ordered InP0.875As0.125 in P3m1 was studied in DFT-PBEsol, where its me* equals 0.04 m_e.
Within hybrid DFT (HSE06), Pt6MgAl in Fm-3m is found to have a wavenumber of the lowest-lying optical phonon at the Brillouin zone centre (negative if imaginary) of 43.58 cm^-1.
Within DFT (r2SCAN), alpha-B in R-3m (+1.2% equibiaxial strain in (0001)) is found to have an ε⊥ (normal to the (0001) plane) of -0.150 %.
Within DFT-PBEsol, FeCo2Sb in I4/mmm (-0.5% biaxial strain in the (001) plane) is found to have a magnetization M of 1.13 μ_B/atom.
Within DFT-PBEsol, ordered Sr0.5Ca0.5Si2 in I-4m2 is found to have a calculated bandgap of 0.00 eV.
InKTe2 in I-4m2 was studied in SCAN, where its calculated smallest valence-to-conduction band gap at the same k-point equals 1.099 eV.
Within SevenNet-0 (machine-learned potential), Ge2IrLaPd in I-4m2 is found to have an elastic tensor component C44 of 25.25 GPa, a VRH Poisson's ratio of 0.392, an isotropic aggregate VP of 3.820 km/s, a transverse elastic wave velocity in the polycrystal of 1.609 km/s and a ΘD (elastic) of 201.3 K.
Within DFT (r2SCAN), Ag4Au3 in Immm (+3.6% strain along the [010] axis, no transverse cell relaxation) is found to have a calculated bandgap of 0.00 eV.
Within rVV10, S5Sb4 in P21 (under an applied pressure of 3 GPa) (remark: without LO-TO splitting) is found to have a top zone-centre optical mode of 333 cm^-1.
Within hybrid DFT (HSE06), Ba4Ge3O10 in I4/mmm (+0.75% strain applied along the [110] axis) is found to have a calculated smallest valence-to-conduction band gap at the same k-point of 2.235 eV, a total energy per atom referenced to zero strain of 0.583 meV per atom and an applied uniaxial stress (σ > 0 for tension) of 1.889 GPa.
Within DFT (r2SCAN), FH4N in P-43m ([110], [001] shear strain component = +3%) is found to have a calculated smallest valence-to-conduction band gap at the same k-point of 7.346 eV.
Fe2IKO6 in R3 was studied in PBEsol+DMFT, where its highest long-lived on-site d-electron moment in the paramagnetic (PM) phase equals 4.691 μB and its maximum instantaneous local moment of a d shell equals 4.719 μB.
Hf2PtSe8Sn in P3m1 was studied in PBEsol+SOC (remark: doubtful: the gap is so narrow that the bands may be crossed or inverted), where its calculated bandgap equals 0.10 eV.
Within DFT-PBEsol, CCuLa2Pt in P4/mmm is found to have a wavenumber of the lowest-lying optical phonon at the Brillouin zone centre (negative if imaginary) of 24.02 cm^-1.
Within DFT-PBEsol, I3Li2Tl in P-4m2 is found to have a me* of 0.44 m_e.
Within DFT-PBEsol, Al3AsBP3 in Pmm2 (remark: doubtful) is found to have an ε∞ (isotropic average) of 9.838 and an orientationally averaged refractive index in the long-wavelength limit of 3.137.
AlCdCuS3 in Cm was studied in MACE-MPA-0 (machine-learned potential), where its wavenumber of the lowest-lying optical phonon at the Brillouin zone centre (negative if imaginary) equals 58.10 cm^-1.
Within DFT-PBEsol, ordered Ga0.75Al0.25P0.25As0.75 in R3m (-2.4% equibiaxial strain in (11-20)) is found to have a mean atomic volume of 21.3 A^3/atom.
Within SevenNet-0 (machine-learned potential), AuIr3 in R-3m (+2% equibiaxial strain in (0001)) is found to have a mean atomic volume of 15.6 A^3/atom.
CuGaHg2STe3 in Cm was studied in DFT (r2SCAN) (remark: doubtful: the gap is so narrow that the bands may be crossed or inverted), where its calculated bandgap equals 0.07 eV.
Within hybrid DFT (HSE06), K2TiTeO6 in Fm-3m is found to have a calculated bandgap of 2.95 eV.
ordered Ba2.5Ca0.5GaO in I4/mmm was studied in hybrid DFT (HSE06), where its mean atomic volume equals 30.6 A^3/atom.
Within DFT (r2SCAN), Pt2RhZn in Pmm2 is found to have a mass density of 16.01 g/cm^3, a mean NN distance of 2.686 Å, a unit cell dimension a of 2.762 Å, a unit-cell parameter b of 3.801 Å, a cell length c of 5.518 Å and an average distance from the Rh site to its 12 nearest neighbors of 2.726 Å.
AlAsIn2P2 in I-4m2 (under an applied pressure of 3 GPa) was studied in DFT (LDA), where its calculated smallest valence-to-conduction band gap at the same k-point equals 1.122 eV.
BeCdGe2P4 in I-4 was studied in DFT-PBEsol, where its wavenumber of the lowest-lying optical phonon at the Brillouin zone centre (negative if imaginary) equals 88.67 cm^-1.
Within DFT (r2SCAN), TaAu in Pmma is found to have an E_form of -0.02 eV atom⁻¹.
NiO3Pt in R-3 was studied in RS-DDH, where its magnetization M equals 0.00 μ_B/atom.
Within DFT-PBEsol, LiRu2Si in Fm-3m is found to have a wavenumber of the lowest-lying optical phonon at the Brillouin zone centre (negative if imaginary) of 188.3 cm^-1.
C3GeSi3Sn in Cm ((010) plane strained biaxially by +1%, remaining dimensions unchanged) was studied in DFT (r2SCAN), where its total energy per atom referenced to zero strain equals 3.104 meV per atom and its direction-averaged in-plane stress σip (positive for tension) equals 3.632 GPa.
Within hybrid DFT (HSE06), Al2Y in P6/mmm (+1% equibiaxial strain in (0001)) is found to have a wavenumber of the lowest-lying optical phonon at the Brillouin zone centre (negative if imaginary) of 158.7 cm^-1.
CdPb2S2Se in Cm was studied in DFT (r2SCAN), where its ε(0) equals 36.5.
Within PBEsol+SOC, AgNi2Ru in R-3m (using the CoNi2Ag cell parameters) is found to have a DOS within ~0.2 eV of EF of 1.123 states/eV per atom.